{"compound": "RhAl (CsCl prototype), Σ3 (112)[1-10] symmetric tilt grain boundary, Mn on Rh site", "system": "one solute per 0.87 nm² of boundary area", "method": "r2SCAN", "remark": "not checked against measurements", "E_seg at the most stable segregation site, relative to a substitutional site in bulk RhAl (negative if bound) [eV]": -0.39}